First-principles data

Task: estimate the PBEsol on HSE06 geometries result for a substitutional N impurity at the As site complexed with a substitutional Sn impurity at the Ga site (N_As–Sn_Ga) in ZB gallium(III) arsenide (charge 0, spin 1/2, about C3v symmetry, nucleus: As with 4 Ga at 2.46 Å, 8.27 Å from the atom with the most spin, mean of 3 alike) (remark: a mean over unlike nuclei or directions; the isotropic part lacks core polarization; in a test radical the isotropic part was over 25% off the all-electron value).
Answer: ⁷⁵As isotropic hfcc 58.5 MHz and axial hyperfine interaction parameter b for ⁷⁵As (where A∥ = a + 2b) 4.54 MHz